First-principles data

Q: What does r2SCAN+rVV10//rev-vdW-DF2 give for Ni(CH2CHCH2)Cp adsorbed on Ni-terminated δ-Ni2Si(100) (axes b < a < c) precovered with 3.8 Cl per nm² (cell cross-section 1.05 nm^2) (remark: the same calculation in rev-vdW-DF2 missed its lab check on clean surfaces)?
A: The formation energy with respect to gas-phase allyl(cyclopentadienyl)nickel is -2.73 eV and the change in E_ads with respect to the pristine surface (positive = less strongly bound) is 0.83 eV.

Q: What does HSE06 give for substitutional defect Sb_Se in an unsupported 1T-ZrSe2 sheet one monolayer thick (remark: such sites, shapes and spins missed their lab check)?
A: The net spin polarization N_↑ − N_↓ in the +2 charge state is 1 Bohr magnetons, the separation between the Sb atom and its closest neighbour, Se, for q = +2 is 2.67 Å, the Bader charge of Sb for the defect in charge state +2 is 0.06 e, the net spin polarization N_↑ − N_↓ in the +1 charge state is 0.0 Bohr magnetons, the separation between the Sb atom and its closest neighbour, Se, for q = +1 is 2.71 Å and the Bader charge of Sb for the defect in charge state +1 is -0.27 e.

Q: What does rev-vdW-DF2 give for Ta(CH3)Cl2 adsorbed on N-terminated ε-TaN(10-11) (remark: this method missed its lab check)?
A: The formation energy w.r.t. Ta(s) + CH4(g) + HCl(g) + H2(g) is -3.71 eV.

Task: estimate the HSE06 result for the complex formed by boron replacing silicon and vanadium replacing silicon in 4H-silicon carbide (ground-state configuration in each charge state) (remark: the pair may not be bound; not checked against measurements).
Answer: trap level Et − Ev (−/2−) 2.48 eV, shift per unit pressure of the (-1/-2) defect level measured from the valence band edge, ET − EV 17 meV/GPa and linear pressure coefficient of E_CBM − ε(-1/-2) -15 meV/GPa

Q: What does ωB97X-D3(BJ) give for WH3(O)F + SiH4 → WH4(O) + SiH3F (gas-phase ligand exchange)?
A: The W-H bond length in the first product (bond formed by the reaction) is 1.78 Å, the MBO(W–H) for the new bond in the first product is 0.95, the net atomic charge of W in the first product by Hirshfeld partitioning is 0.59 e, the newly formed Si–F bond distance in product 2 is 1.61 Å, the Mayer bond order of the new Si-F bond in the second product is 1.06 and the q_Hirshfeld(Si) in product 2 is 0.43 e.

Task: estimate the B3LYP-D4/C-PCM result for aqueous H3PO4 + TaO(OH)2-OTaO(OH)2 (Ta2O5 cluster model), fourth transition state of Ta-O bond cleavage (4 further explicit waters, etchant at 1 mol/L, a path on which the metal first binds the new group; at this point: Ta-O breaks).
Answer: tantalum–oxygen separation along the bond to the leaving group 3.139 Å and imaginary-mode frequency νi (magnitude) 54 1/cm

Q: What does ωB97M-V/SMD//B3LYP-D4 give for Si-O bond breaking by HF(aq) in SiO2 modeled as a Si(OH)F2-OSiH3 cluster (no further explicit solvent waters, etchant at 1 M, associative pathway) (remark: this method missed its lab check; in ωB97M-V/SMD it lies below a neighboring minimum, so is no barrier from that side)?
A: The Gibbs free energy of TS3 (Si-O bond cleavage) relative to the separated reactants at 25 °C is 15.5 kJ mol⁻¹.

Q: What does transition-state theory on r2SCAN+rVV10 give for a single Ga adatom on bare MgO(100) (remark: this method missed its lab check on barriers)?
A: The single-path hopping rate in the most favorable direction at 25 °C is 1.5e+10 s⁻¹ and the single-path hopping rate in the most favorable direction at 100 °C is 3.6e+10 s⁻¹.

Task: estimate the r2SCAN+rVV10 result for the reaction O-Ta(NMe2)4* + H2O + H2O → O-Ta(NMe2)3(OH)* + HNMe2 + H2O (co-reactant's ligand exchange; following O-H* + Ta(NMe2)5 → O-Ta(NMe2)4* + HNMe2; the grafted Ta is bonded to one O of the surface) on low-cristobalite SiO2(101) carrying 4.9 single (Q³) SiOH groups per 100 Å² (slab area 1.63 nm² per cell).
Answer: zero-point correction to the barrier height measured from the adsorbed reactants -0.05 eV, zero-point energy of the transition state relative to that of the isolated reactants 0.14 eV, zero-point correction to the co-adsorption energy of both molecules before reaction 0.20 eV and vibrational zero-point energy of the separated products relative to the separated reactants 0.06 eV

Q: What does PBEsol ΔSCF on r2SCAN+rVV10 geometries give for a C atom (bonded to H, 2 C and Mg; one of 3 alike) of intact adsorbed MgCp2 on hydroxylated α-Al2O3(0001) surface with 15.3 bridging OH groups per nm² (coverage = 0.73/nm2) (remark: its lab check passed, but had no case like this; partly dissociated, with a bond stretched by over 18%)?
A: The C 1s core-level binding energy (CLBE, from the surface's pre-adsorption vacuum level, aligned to one measured peak) is 286.94 eV.

Q: What does B3LYP-D4/C-PCM give for acidic W–O hydrolysis (cluster: WO2(OH)-OWO2OH, model for: WO3, etchant: aq. H3O⁺) (with 4 extra water molecules treated explicitly, 1 mol L⁻¹ etchant, via hydrolysis) (remark: this method missed its lab check; the vibrations don't confirm a saddle; the metal has fewer neighbors than in many solids, so may react far more easily than its film; the metal may hold too few waters; ωB97M-V's barriers on metals are below measured ones; forms with a further bridge, which can be much lower, were left out)?
A: The free energy rise between the two structures that determine the ωB97M-V barrier (25 °C) is 39.2 kJ mol⁻¹.

Task: estimate the HSE06 on r2SCAN geometries result for an O atom (bonded to 3 Ga; 3.85 Å from the defect) at an O vacancy with one H 2.1 Å away (charge -1; as H on metal; the missing O was bonded to 3 Ga; the metals nearest to the vacant site are Ga at 1.7 Å, In at 1.7 Å, Ga at 2.7 Å, Ga at 3.3 Å and Ga at 3.4 Å) in amorphous InGaO_x (In/Ga = 1/1) (remark: such values missed their lab check; a learned potential made the glass; metals trap two of the electrons, and in HSE06 such forms are almost never as stable as charge +1; includes a lasting rearrangement of the glass).
Answer: ¹⁷O quadrupolar coupling constant C_Q 5.46 MHz